ZrNi2Sb (space group P63/mmc) was studied in SOGGA, where its density of states within about 0.4 eV of the Fermi level equals 0.611 states/eV per atom.
Within r²SCAN+SOC, rhombohedral Bi3Se4 (space group No. 166) is found to have a density of states within about 0.4 eV of the Fermi level of 0.325 states/eV per atom.
Within DFT (r2SCAN), a neutral tantalum monovacancy in orthorhombic LaTa2N4 (space group No. 63) (supercell size: 42 atoms) is found to have a density of states within about 0.4 eV of the Fermi level of 0.043 states/eV per atom.
Within LAK, a neutral Si-on-Ge antisite in YIr6Ge3Si (space group P-6m2) (33-atom cell) is found to have a density of states within about 0.4 eV of the Fermi level of 0.316 states/eV per atom.
Within DFT (r2SCAN), molybdenum-site vanadium in hexagonal Mo2Ga2C (space group No. 194) (6.25% V substitution) is found to have a density of states within about 0.4 eV of the Fermi level of 0.423 states/eV per atom.
Within HISS, ruthenium-site copper in tetragonal SrRuGe3 (space group No. 107) (1 out of 5) is found to have a density of states within about 0.4 eV of the Fermi level of 0.361 states/eV per atom.
Within DFT-PBEsol, monoclinic BaCoTaO5 (space group No. 15) is found to have a density of states within about 0.4 eV of the Fermi level of 0.329 states/eV per atom, a spin polarisation near the Fermi level of -97.50 % and a largest spin moment on one atom of 2.712 μB.
Within r²SCAN+D3(BJ)-ATM, Ti5C3P2 (space group R-3m) is found to have a density of states within about 0.4 eV of the Fermi level of 0.396 states/eV per atom.